compound  space group  system  theory  calculated minimum vertical band gap [eV]
Hg3Zn3Se4Te2  #8  at 1 gigapascals  r²SCAN  0.341